LiPdAl2 in Fm-3m, No. 225, Ni_Pd, 12.5% Ni substitution; r2SCAN meta-GGA; lattice parameter a 6.031 Å; avg. dopant–NN distance (8 neighbors) 2.536 Å; relative change in volume per atom -1.349 %
gamma-TiAl in P4/mmm, B substituting for Al, 6.25% B; r2SCAN meta-GGA; lattice parameter a 2.803 Å; unit-cell edge length c 4.001 Å; avg. dopant–NN distance (12 neighbors) 2.729 Å; relative change in volume per atom -2.203 %